Q: What does AM05 give for La<sub>2</sub>FeCoO<sub>6</sub> (11-20) (space group R-3) (thickness t = 5.4 Å) (remark: doubtful: it includes the strain energy of another functional's geometry)?
A: The surface energy γ is 1.11 J/m^2.

Task: estimate the r2SCAN meta-GGA result for SrCa<sub>5</sub>S<sub>6</sub> (0 1 0) (space group C2/m) (thickness t = 12.1 Å).
Answer: surface energy γ 1.06 J/m^2

Task: estimate the HISS result for the (10-10) surface of HfNiAuAl (space group P-3m1) (11.0 Å film) (remark: doubtful: it includes the strain energy of another functional's geometry).
Answer: surface energy γ 2.36 J/m^2

Task: estimate the WC result for Ti<sub>2</sub>CuAl<sub>4</sub> (11-20) (space group R3m) (thickness t = 5.6 Å) (remark: doubtful: it includes the strain energy of another functional's geometry).
Answer: surface energy γ 1.54 J/m^2